r²SCAN+rVV10 gives Ga₃Ir(NO₂)₄(NO₃)₁₆ (P1) a bulk modulus K of 19 GPa.
DFT-r2SCAN gives GdAuAl2 (Cmcm) a bulk modulus K of 101 GPa.
DFT-r2SCAN predicts that LiMn₆Ge₆ (P6/mmm) has a bulk modulus K of 125 GPa.
DFT-r2SCAN gives Cu₁₅CdGa₄ (P4/mmm) a bulk modulus K of 144 GPa.
DFT-r2SCAN gives YPdPb (F4̄3m) a bulk modulus K of 83 GPa.
r²SCAN+rVV10 predicts that BaSn₂ (P3̄m1) has a bulk modulus K of 39 GPa.
DFT-r2SCAN predicts that Ni₅P (C2/m) has a bulk modulus K of 211 GPa.
r²SCAN+U predicts that Ba16Co15VO48 (P-1) has a bulk modulus K of 94 GPa.
DFT-r2SCAN predicts that Zn₂InPN₄ (Pmn2₁) has a bulk modulus K of 180 GPa.
DFT-r2SCAN predicts that Ca7Sc16RhSe32 (C2/m) has a bulk modulus K of 51 GPa.
r²SCAN+rVV10 gives KCu₃S₂ (C2/m) a bulk modulus K of 55 GPa.
r²SCAN+rVV10 predicts that YIrSi (Pnma) has a bulk modulus K of 156 GPa.
When PbZr0.5Ti0.5O3 (alloy) is measured, the bulk modulus is 76 GPa (ceramic, sample possibly porous). r²SCAN+rVV10 gives ordered PbZr₀.₅Ti₀.₅O₃ (P4mm) a bulk modulus K of 123 GPa.
DFT-r2SCAN predicts that CaAlSiH (P3m1) has a bulk modulus K of 58 GPa.
r²SCAN+U gives perovskite holmium orthochromite a bulk modulus K of 212 GPa.
r²SCAN+U predicts that La₁₆MgNi₇Ir₈O₄₈ (P1̄) has a bulk modulus K of 170 GPa.